Computed values

1. splitting of cyclo[CH(SiI3)CHCHCHCH]* into cyclopentadienyl* and SiI3* on CsCl-type RuSi(110) with mixed Ru/Si termination: rev-vdW-DF2 Si-C bond length in the transition state (breaking bond) 2.51 Å, TS imaginary mode frequency with a frozen slab (absolute value) 76 cm-1, net charge on the adsorbate at the saddle point (Bader partitioning) -0.49 e, zero-point energy correction to the forward activation energy -0.06 eV
2. a-Si3N4 with 4.3 NH2/nm² and 4.3 NH/nm², reaction [C5H7O2]* + Hf(MeCp)2Me2 → Me* + [C5H7O2]Hf(MeCp)2Me (Hf(MeCp)2Me2 = dimethylbis(methylcyclopentadienyl)hafnium) at a full inhibitor layer of acetylacetone (enol) (bound by Hacac + NH2* → C5H7O2* + NH3; 3.4 per nm²), less one molecule per cell,, 1.16 nm² supercell: HSE06-D3(BJ)//r²SCAN+rVV10 (remark: not checked against measurements; from a constrained structure, not a true saddle; its edge-sharing tetrahedra may be unusually reactive; one patch of a glass that a learned potential made; the slab has a lower form) transition-state level, with the zero of energy at the separated reactants 3.42 eV, ETS − EIS, with the adsorbed state as initial state (IS) 4.36 eV
3. free pair of neutral krypton and platinum atoms, lowest-energy state found, with respect to the isolated atoms: scalar-relativistic LDA (remark: not checked against measurements; lacks spin-orbit coupling, which matters here) interatomic potential energy U(r) at r = 1.8 Å 3.341 eV, interatomic potential energy U(r) at r = 2 Å 0.068 eV, interatomic potential energy U(r) at r = 2.2 Å -0.847 eV, interatomic potential energy U(r) at r = 2.4 Å -0.867 eV, interatomic potential energy U(r) at r = 2.6 Å -0.617 eV
4. β-carborundum, Ti(C), +2 charge state, Ti relaxes to an interstitial-like position next to the vacated site: hybrid DFT (HSE06) (remark: from a small supercell, whose images affect the defect strongly) on-site IFC of Ti (softest axis) 24.2 eV/Å², intermediate principal on-site spring constant k_mid of titanium 33.4 eV/Å², on-site force constant of Ti along the stiffest direction 33.4 eV/Å²
5. gaseous AlCl(dmp), name: chloro(3-dimethylaminopropyl)aluminium: ωB97M-V//ωB97X-D3(BJ) (remark: not checked against measurements) adiabatic ionization energy (AIE) 5.11 eV
6. aluminium arsenide [F-43m], substitutional Si on the As sublattice at an anti-phase boundary on (110), laterally displaced from the ideal structure, net charge -1 e (e > 0): DFT (r2SCAN) (remark: not checked against measurements; the reference site may not be converged) ΔE_seg (site adjacent to the fault plane, nearest position, negative = segregation favored) -0.588 eV
7. the reaction CH3CHCH* → CH3CCH* + H* on Ni-terminated δ-Ni2Si(100) (axes b < a < c): optB88-vdW//rev-vdW-DF2 (remark: not checked against measurements) ΔE of reaction with adsorbates at infinite separation 0.49 eV
8. amorphous indium gallium zinc oxide with an atomic ratio of In:Ga:Zn = 5:1:3, O atom (bonded to 4 In; 2.78 Å from the defect) at interstitial H (charge -1; as a hydroxyl; nearest metals Ga at 2.4 Å, In at 2.4 Å, In at 2.7 Å, Ga at 2.9 Å and In at 2.9 Å): HSE06 on r²SCAN geometries (remark: such values missed their lab check; a learned potential made the glass; the structure isn't a minimum in HSE06; metals trap two of the electrons, and in HSE06 such forms are almost never as stable as charge +1; includes a lasting rearrangement of the glass) nuclear quadrupole coupling constant C_Q of ¹⁷O -1.63 MHz